## an antiparallel bilayer of HfS2 in AbC AcB stacking, under a vertical pressure of 4 GPa, sites lettered from the bottom, anions in capitals
rev-vdW-DF2 with spin-orbit coupling results
remark: not checked against measurements
theoretical band gap: 1.04 eV

## α-cristobalite SiO2(101) with 4.9 Cl per nm², etch step (*O)3SiCl + HF(g) + H2O(g) → (*O)3SiF + HCl(g) + H2O(g) (HF replacing Cl, with H2O as the proton's relay), 1.63 nm² cell
HSE06-D3(BJ)//r2SCAN+rVV10 results
remark: not checked against measurements
co-adsorption energy of both molecules before reaction (negative if bound): -0.70 eV
reaction energy (from the separated reactants to the separated products): -0.42 eV
reaction energy (from the separated reactants to the adsorbed products, before desorption): -1.01 eV
desorption energy of both gaseous products: 0.59 eV

## reaction Ni(CH2CHCH2)(Cp)* → Ni(CH2CHCH)(Cp)* + H* on Ni/Si-terminated NiSi(111) precovered with 2.6 Si per nm², 1.16 nm² cell
harmonic transition-state theory on RPBE//rev-vdW-DF2 results
remark: may be too fast, as any rise to the separated fragments isn't counted
log10 of the forward rate constant in s⁻¹ (200 °C): 2.5
log10 of the forward rate constant in s⁻¹ (300 °C): 4.3
log10 of the forward rate constant in s⁻¹ (400 °C): 5.7
log10 of the reaction probability per collision from the gas (300 °C): -10.7

## Be-doped rock-salt MgO (6 Be replacing Mg in 16 formula units), one quasi-random cell, stress-free, space group P1
DD-PBE0 on r2SCAN+rVV10 geometries results
remark: not checked against measurements; the rock-salt cell is probably only metastable; the rock-salt cell is far from its ideal form
theoretical band gap: 7.46 eV

## ZrPtSi (zirconium platinum silicide) in Pnma, r2SCAN structure, axes b < a < c
DFT (PBEsol) results
ballistic conductance per area (across the (001) plane): 0.0592 ×10¹⁵ S/m²
ballistic conductance per area (across the (100) plane): 0.0523 ×10¹⁵ S/m²
ballistic conductance per area (across the (010) plane): 0.0716 ×10¹⁵ S/m²
ballistic conductance per area (across the (110) plane): 0.0688 ×10¹⁵ S/m²
ballistic conductance per area (across the (101) plane): 0.0566 ×10¹⁵ S/m²
ballistic conductance per area (across the (011) plane): 0.0698 ×10¹⁵ S/m²

## aqueous conversion of [NbO(C3H2O4)(OH)2(H2O)]⁻ (distorted octahedral, singlet, ligand bound by 2 carboxyl O) to [NbO(C3H2O4)(OH)2]⁻ (square pyramidal, singlet, ligand bound by 2 carboxyl O), balanced by liquid water; ligand, in any protonation state: malonate
ωB97M-V/SMD//B3LYP-D4 with no outer waters results
remark: not checked against measurements
standard Gibbs energy change at 25 °C: 7.1 kJ/mol

## isolated Y atom on a suspended pristine 1H-WS2 monolayer, where it lands, in a periodic sheet of 81 atoms
HSE06+rVV10 on r2SCAN+rVV10 geometries results
highest filled level relative to the vacuum (on the atom's side): -3.92 eV
lowest empty level relative to the vacuum (on the atom's side): -3.44 eV

## periclase (MgO), Mg-site Rh, charge +1, no free-carrier scattering, 1e20 defects/cm³
r2SCAN + T-matrix and Boltzmann transport results
remark: this method missed its lab check on dopants that give free carriers; the defect's scattering is probably a little low
mean phonon-defect scattering rate from the force-constant change alone (2 THz): 0.080 ns⁻¹
mean phonon-defect scattering rate from the force-constant change alone (3 THz): 0.33 ns⁻¹
mean phonon-defect scattering rate from the force-constant change alone (4 THz): 0.94 ns⁻¹
mean phonon-defect scattering rate from the force-constant change alone (6 THz): 4.7 ns⁻¹
mean phonon-defect scattering rate from the force-constant change alone (8 THz): 19 ns⁻¹
mean phonon-defect scattering rate from the force-constant change alone (12 THz): 99 ns⁻¹